DFT results

When the reaction C4H12NOSi* + H2 → C4H13NOSi + H* at a full inhibitor layer of bis(dimethylamino)dimethylsilane (bound by SiMe2(NMe2)2 + H* → SiC4H12N* + C2H7N; 3.1 per nm²) on a-Ta2O5 with a surface OH coverage of 4.7 per nm² (1.27 nm² cell, gas at 10 Pa) is calculated with transition-state theory on HSE06-D3(BJ)//r2SCAN+rVV10 (remark: r2SCAN+rVV10 missed its lab check on layers' densities and losses; an unconfirmed saddle; one patch of a glass that a learned potential made; the slab has a lower form; with estimated vibrations), the activation energy of the reaction from the adsorbed state, from the local Arrhenius slope at 250 °C is 1.58 eV, the log10(k/s⁻¹) from the adsorbed state at 250 °C is -5.0, the log10 of the backward rate constant (s⁻¹) at 250 °C is 11.8 and the base-10 logarithm of the reactive sticking coefficient, 250 °C is -18.0.
When the reaction C6H18NSi2* + H2 → SiMe3(NHSiMe3) + H* at a full inhibitor layer of hexamethyldisilazane (bound by SiMe3(NHSiMe3) → Si2C6H18N* + ½ H2; 1.7 per nm²) on clean TiN(100) (1.78 nm² cell, gas at 10 Pa) is calculated with transition-state theory on r2SCAN+rVV10 (remark: this method missed its lab check on layers' densities and losses), the activation energy of the reaction from the adsorbed state, from the local Arrhenius slope at 250 °C is 0.46 eV, the log10 of the pre-exponential factor for the reaction from the adsorbed state in s⁻¹ at 250 °C is 9.4, the log10(k/s⁻¹) from the adsorbed state at 250 °C is 5.0, the log10 of the backward rate constant (s⁻¹) at 250 °C is 8.6, the Arrhenius desorption energy E_des of the gaseous product, T = 250 °C is 1.43 eV and the log10 of the prefactor of desorption of the gaseous product in s⁻¹ at 250 °C is 20.6.
We ran transition-state theory on optB88-vdW//r2SCAN+rVV10 on the reaction Ru(PhEt)(Et-chd·H)* + H2 → Ru(Et-chd·H)(H2)* + PhEt (with further changes of bonds) on Al2O3 (amorphous, 7.2 OH/nm²) with the adsorbate from O-H* + Ru(PhEt)(Et-chd) → O-Ru(PhEt)(Et-chd·H)* (1.11 nm² cell, gas at 10 Pa) (remark: not checked against measurements; a higher saddle may lie on the way; a lower path may exist; one patch of a glass that a learned potential made; the slab has a lower form) and found that its activation energy of the reaction from the adsorbed state, from the local Arrhenius slope at 250 °C is 0.29 eV, its log10(k/s⁻¹) from the adsorbed state at 250 °C is 8.9 and its base-10 logarithm of the reactive sticking coefficient, 250 °C is -3.4.
We ran transition-state theory on HSE06-D3(BJ)//r2SCAN+rVV10 on the reaction O-H* + RuCp2 → O-Ru(C5H5)* + CpH (RuCp2 = bis(cyclopentadienyl)ruthenium) at a full inhibitor layer of (dimethylamino)trimethylsilane (bound by SiMe3(NMe2) + H* → SiC3H9* + C2H7N; 2.8 per nm²), less one molecule per cell, on a-SiO2 with a surface OH coverage of 4.1 per nm² (1.45 nm² cell, gas at 10 Pa) (remark: not checked against measurements; one patch of a glass that a learned potential made; the slab has a lower form; with estimated vibrations) and found that its activation energy of the reaction from the adsorbed state, from the local Arrhenius slope at 250 °C is 2.50 eV, its log10(k/s⁻¹) from the adsorbed state at 250 °C is -12.5, its log10 of the backward rate constant (s⁻¹) at 250 °C is 3.6, its Arrhenius desorption energy E_des of the gaseous product, T = 250 °C is 1.24 eV, its lg(k_des/s⁻¹) for gaseous product desorption, T = 250 °C is 6.0 and its base-10 logarithm of the reactive sticking coefficient, 250 °C is -22.4.
When the reaction MoO2Cl2 → MoOCl2* + O* at a full inhibitor layer of aniline (bound by aniline → C6H6N* + ½ H2; 2.6 per nm²) on bare Mo(110) slab (1.54 nm² cell, gas at 10 Pa) is calculated with transition-state theory on optB88-vdW//r2SCAN+rVV10 (remark: not checked against measurements; the adsorbed precursor is ionized, so this holds only at about one per cell; the inhibitors move aside, over an unknown barrier; with estimated vibrations), the activation energy of the reaction from the adsorbed state, from the local Arrhenius slope at 400 °C is 0.62 eV, the log10(k/s⁻¹) from the adsorbed state at 400 °C is 6.8 and the log10 of the site-normalized forward reaction rate in s⁻¹ at 400 °C, treating the reaction as irreversible is 2.1.
When the reaction Si-H* + aniline → Si-NHPh* + H2 on 4H-SiC(0001), with one H on each top Si atom (0.98 nm² cell, gas at 10 Pa) is calculated with transition-state theory on r2SCAN+rVV10 (remark: this method missed its lab check on sticking probabilities; on the hexagonally stacked one of this polytype's two terraces), the activation energy of the reaction from the adsorbed state, from the local Arrhenius slope at 250 °C is 1.94 eV, the log10 of the pre-exponential factor for the reaction from the adsorbed state in s⁻¹ at 250 °C is 11.3, the log10(k/s⁻¹) from the adsorbed state at 250 °C is -7.4, the log10 of the backward rate constant (s⁻¹) at 250 °C is -9.5 and the base-10 logarithm of the reactive sticking coefficient, 250 °C is -20.4.
When the reaction N-H* + Ru(EtCp)2 → N-Ru(EtCp)* + EtCpH (Ru(EtCp)2 = bis(ethylcyclopentadienyl)ruthenium) at a full inhibitor layer of methanesulfonic acid (bound by MeSO3H + NH2* → CH3SO3* + NH3; 3.4 per nm²) on amorphous Si3N4 surface with 4.3 NH2 nm⁻² and 4.3 NH nm⁻² (1.16 nm² cell, gas at 10 Pa) is calculated with transition-state theory on rev-vdW-DF2//r2SCAN+rVV10 (remark: not checked against measurements; a higher saddle may lie on the way; its edge-sharing tetrahedra may be unusually reactive; one patch of a glass that a learned potential made; the slab has a lower form; with estimated vibrations), the activation energy of the reaction from the adsorbed state, from the local Arrhenius slope at 250 °C is 4.34 eV, the log10(k/s⁻¹) from the adsorbed state at 250 °C is -28.9, the log10 of the backward rate constant (s⁻¹) at 250 °C is 5.6 and the base-10 logarithm of the reactive sticking coefficient, 250 °C is -41.6.
We ran transition-state theory on optB88-vdW//r2SCAN+rVV10 on the reaction CoCp2 → Co(C5H5)* + C5H5* (CoCp2 = bis(cyclopentadienyl)cobalt) at a full inhibitor layer of butanethiol (bound by BuSH → C4H9S* + ½ H2; 6.1 per nm²) on bare Cu(111) slab (1.48 nm² cell, gas at 10 Pa) (remark: not checked against measurements; a surface atom is drawn up, over an unknown barrier; from a constrained structure, not a true saddle; with estimated vibrations) and found that its activation energy of the reaction from the adsorbed state, from the local Arrhenius slope at 250 °C is 3.00 eV, its log10(k/s⁻¹) from the adsorbed state at 250 °C is -16.2 and its base-10 logarithm of the reactive sticking coefficient, 250 °C is -29.0.
We ran transition-state theory on ωB97M-V//r2SCAN+rVV10 on the reaction C2H3O2* + H2 → AcOH + H* at a full inhibitor layer of acetic acid (bound by AcOH + OH* → C2H3O2* + H2O; 4.5 per nm²) on hydroxylated monoclinic ZrO2(-111), with 4.5 bridging OH per nm² (1.33 nm² cell, gas at 10 Pa) (remark: r2SCAN+rVV10 missed its lab check on layers' densities and losses; an unconfirmed saddle; with estimated vibrations) and found that its activation energy of the reaction from the adsorbed state, from the local Arrhenius slope at 250 °C is 1.29 eV, its log10(k/s⁻¹) from the adsorbed state at 250 °C is 0.5 and its base-10 logarithm of the reactive sticking coefficient, 250 °C is -20.6.
We ran transition-state theory on r2SCAN+rVV10 on the reaction RuCpEt(CO)2 → C9H9O2Ru* + H* (by C-H scission; RuCpEt(CO)2 = dicarbonyl(cyclopentadienyl)(ethyl)ruthenium) at a full inhibitor layer of butanethiol (bound by BuSH → C4H9S* + ½ H2; 5.7 per nm²), less one molecule per cell, on bare Ru(0001) (1.57 nm² cell, gas at 10 Pa) (remark: not checked against measurements; an unconfirmed saddle; with estimated vibrations) and found that its activation energy of the reaction from the adsorbed state, from the local Arrhenius slope at 250 °C is 1.11 eV, its log10 of the pre-exponential factor for the reaction from the adsorbed state in s⁻¹ at 250 °C is 11.0, its log10(k/s⁻¹) from the adsorbed state at 250 °C is 0.4, its log10 of the backward rate constant (s⁻¹) at 250 °C is 5.5 and its base-10 logarithm of the reactive sticking coefficient, 250 °C is -12.8.
We ran transition-state theory on r2SCAN+rVV10 on the reaction TaCl5 → TaCl4* + Cl* at a full inhibitor layer of (dimethylamino)trimethylsilane (bound by SiMe3(NMe2) → SiC5H14N* + ½ H2; 2.0 per nm²) on bare W(110) slab (1.48 nm² cell, gas at 10 Pa) (remark: not checked against measurements; from a constrained structure, not a true saddle; the inhibitors move aside, over an unknown barrier; the top may be a constrained point on the way into the layer; with estimated vibrations) and found that its activation energy of the reaction from the adsorbed state, from the local Arrhenius slope at 400 °C is 0.27 eV, its log10 of the pre-exponential factor for the reaction from the adsorbed state in s⁻¹ at 400 °C is 13.6, its log10(k/s⁻¹) from the adsorbed state at 400 °C is 11.5, its log10 of the backward rate constant (s⁻¹) at 400 °C is -8.1 and its base-10 logarithm of the reactive sticking coefficient, 400 °C is -0.6.
We ran transition-state theory on optB88-vdW//r2SCAN+rVV10 on the reaction [C4H9S]* + HfCl4 → Cl* + [C4H9S]HfCl3 at a full inhibitor layer of butanethiol (bound by BuSH + OH* → C4H9S* + H2O; 5.2 per nm²) on a-InGaZnO4 with a surface OH coverage of 6.9 per nm² (1.16 nm² cell, gas at 10 Pa) (remark: not checked against measurements; from a constrained structure, not a true saddle; one patch of a glass that a learned potential made; the slab has a lower form; with estimated vibrations) and found that its activation energy of the reaction from the adsorbed state, from the local Arrhenius slope at 250 °C is 0.27 eV, its log10(k/s⁻¹) from the adsorbed state at 250 °C is 10.6 and its base-10 logarithm of the reactive sticking coefficient, 250 °C is -3.7.
We ran transition-state theory on optB88-vdW//r2SCAN+rVV10 on the reaction Si-H* + B2H6 → Si-B2H5* + H2 on H-passivated Si(100)-2×1 with each dimer atom bonded to one H (1.18 nm² cell, gas at 10 Pa) (remark: r2SCAN+rVV10 missed its lab check on sticking probabilities; a lower path may exist; other bonds change too) and found that its activation energy of the reaction from the adsorbed state, from the local Arrhenius slope at 250 °C is 1.44 eV, its log10(k/s⁻¹) from the adsorbed state at 250 °C is -1.3, its log10 of the backward rate constant (s⁻¹) at 250 °C is 11.6 and its base-10 logarithm of the reactive sticking coefficient, 250 °C is -14.2.
We ran transition-state theory on ωB97M-V//r2SCAN+rVV10 on the reaction O-H* + HfCl4 → O-HfCl3* + HCl at a full inhibitor layer of bis(dimethylamino)dimethylsilane (bound by SiMe2(NMe2)2 + H* → SiC4H12N* + C2H7N; 1.7 per nm²), less one molecule per cell, on a-HfO2 with a surface OH coverage of 6.7 per nm² (1.19 nm² cell, gas at 10 Pa) (remark: not checked against measurements; from a constrained structure, not a true saddle; one patch of a glass that a learned potential made; the true top may be higher; with estimated vibrations) and found that its activation energy of the reaction from the adsorbed state, from the local Arrhenius slope at 250 °C is 1.00 eV, its log10(k/s⁻¹) from the adsorbed state at 250 °C is 3.5 and its base-10 logarithm of the reactive sticking coefficient, 250 °C is 0.0.
We ran transition-state theory on r2SCAN+rVV10 on the reaction O-H* + Ru(cymene)(chd) → O-Ru(cymene)(chd·H)* (Ru(cymene)(chd) = (1,3-cyclohexadiene)(p-cymene)ruthenium) on a-TiO2 with a surface OH coverage of 4.1 per nm² (1.46 nm² cell, gas at 10 Pa) (remark: this method missed its lab check on sticking probabilities; a lower path may exist; one patch of a glass that a learned potential made) and found that its activation energy of the reaction from the adsorbed state, from the local Arrhenius slope at 250 °C is 0.32 eV, its log10 of the pre-exponential factor for the reaction from the adsorbed state in s⁻¹ at 250 °C is 11.7, its log10(k/s⁻¹) from the adsorbed state at 250 °C is 8.6, its log10 of the backward rate constant (s⁻¹) at 250 °C is 5.6 and its log10 of the site-normalized forward reaction rate in s⁻¹ at 250 °C, treating the reaction as irreversible is 4.1.